First-principles data

Task: estimate the DFT-PBE result for cubic Li2MnSn in Fm-3m.
Answer: density of states within about 0.2 eV of the Fermi level 0.506 states/eV per atom, mean Fermi velocity 5.114 10⁵ m/s, spin polarisation near the Fermi level -43.38 %, largest spin moment on one atom 3.892 μB, shear modulus (Hill average) 23.04 GPa and Young's modulus (Hill average) 57.92 GPa

Q: What does DFT-PBE give for monoclinic ordered Ta1.5Nb0.5O5 in Pm (-2.4% equibiaxial strain in (001))?
A: The hole mass (harmonic mean over directions) is 1.911 m_e.

Q: What does PBE+D3(BJ) give for InGa3Se3S in P3m1 (at 2 GPa)?
A: The lattice constant a is 3.741 Å, the lattice constant c is 15.44 Å, the density is 5.261 g/cm³, the mean distance to the nearest neighbour is 2.470 Å, the shortest distance from Ga to its first shell of neighbours is 2.380 Å and the longest distance from Ga to its first shell of neighbours is 2.590 Å.

Task: estimate the PET-OMat-S (machine-learned potential) result for CoCu in P-6m2.
Answer: bulk modulus 171 GPa